Simulation summary

## bare m-ZrO2(-111), reaction HfCl4 → HfCl3* + Cl* (dissociative adsorption), 1.33 nm² cell
transition-state theory on RPBE//r2SCAN+rVV10 results
remark: r2SCAN+rVV10 missed its lab check on barriers; a lower path may exist
common logarithm of the rate constant in s⁻¹ for the adsorbed reactant to cross the barrier at 100 °C: 4.4
common logarithm of the rate constant in s⁻¹ for the adsorbed reactant to cross the barrier at 200 °C: 6.1
common logarithm of the rate constant in s⁻¹ for the adsorbed reactant to cross the barrier at 300 °C: 7.2
common logarithm of the rate constant in s⁻¹ for the adsorbed reactant to cross the barrier at 400 °C: 8.0

## amorphous In-Ga oxide (In:Ga = 1:2), O atom (bonded to 1 In and 2 Ga; 2.54 Å from the defect) at an O vacancy holding one H (charge -1; as H on metal; the missing O was bonded to 1 In and 3 Ga; nearest metals In at 2.0 Å, Ga at 2.1 Å, Ga at 2.2 Å, Ga at 2.4 Å and Ga at 3.2 Å)
LAK on r2SCAN geometries results
remark: such values missed their lab check; a learned potential made the glass; metals trap two of the electrons, and in HSE06 such forms are almost never as stable as charge +1
¹⁷O NMR quadrupolar coupling parameter C_Q: 5.02 MHz

## an adlayer of CH3C on Si-terminated CoSi2(111), 1.12 nm² cell
rev-vdW-DF2 results
remark: not checked against measurements
average formation energy per adsorbate with respect to CH4 and H2 gases, 0.9 adsorbates/nm²: 2.39 eV

## the reaction CCCCC* → CCCC* + C* on Al-terminated γ-TiAl(110)
RPBE//rev-vdW-DF2 results
remark: the saddle has no imaginary mode on a rigid slab
forward barrier E_a,fwd, referenced to the adsorbed reactant: 1.84 eV

## TiN(111) with a mixed O/OH termination (O:OH = 2:1) filling all sites of the next N layer, surface Ti atom (bonded to 3 O, and to O of the adsorbate; 0.6 Å above the adsorbate-free surface's top heavy atom) beside intact adsorbed OH, coverage 1.08 per nm²
RPBE ΔSCF on r2SCAN+rVV10 geometries results
remark: its lab check passed, but had no case like this; an idealized termination; its calibration, in a metal, may not carry over; at best metastable, as a reacted form is lower; a bond of the surface opens
Ti 2p3/2 binding energy (referenced to the Fermi level, calibrated to one measured line): 455.90 eV

## Co(CH2CHCH2)(CO)2 on the Co/Si-terminated (100) surface of CoSi
rev-vdW-DF2 results
smallest bond length between Co of the adsorbate and Si of the surface: 2.28 Å
shortest bond from adsorbate Co to surface Co: 2.58 Å
smallest bond length between C of the adsorbate and Co of the surface: 1.92 Å
maximum Co–C bond distance in the adsorbate: 2.10 Å
length of the longest C-C bond within the adsorbed species: 1.48 Å
maximum C–O bond distance in the adsorbate: 1.18 Å

## (101)-oriented α-cristobalite SiO2 capped with 4.9 NH2 per nm² of surface, reaction aniline → NHPh* + H* (by N-H scission, opening one of the surface's Si-O bonds), 1.63 nm² cell, gas at 10 Pa
transition-state theory on HSE06-D3(BJ)//r2SCAN+rVV10 results
remark: r2SCAN+rVV10 missed its lab check on sticking probabilities; the product can fall back, so it assumes a further step that takes 1 s; the slab has a lower form; the surface is metastable, as it has a lower form; with estimated vibrations
base-10 logarithm of the per-site net rate in s⁻¹ at 150 °C, assuming no competing reactions: -22.2
base-10 logarithm of the per-site net rate in s⁻¹ at 250 °C, assuming no competing reactions: -20.7
base-10 logarithm of the per-site net rate in s⁻¹ at 350 °C, assuming no competing reactions: -19.7
base-10 logarithm of the per-site net rate in s⁻¹ at 450 °C, assuming no competing reactions: -18.9

## yttrium-doped wurtzite AlN (33.3% of cation sites), (0001) film at -1% biaxial strain, one quasi-random Al32Y16N48 cell
r2SCAN results
remark: not checked against measurements
cell length a: 3.317 Å
c-axis lattice parameter: 5.236 Å